First-principles data

## methylated amorphous SiO2 with 2.8 × 10¹⁴ Si-CH3/cm² and 1.4 × 10¹⁴ OH/cm² (SiOCH model), MoO2Cl2 adsorbed on a full inhibitor layer of (dimethylamino)trimethylsilane (bound by SiMe3(NMe2) + H* → SiC3H9* + C2H7N; 0.7 per nm²), 1.45 nm² supercell, gas pressure 10 Pa
transition-state theory on rev-vdW-DF2//r2SCAN+rVV10 results
remark: not checked against measurements; one patch of a glass that a learned potential made; the slab may have a lower form; with estimated vibrations
log10 of the equilibrium fractional coverage by the intact molecule at 400 °C, ignoring reactions: -10.2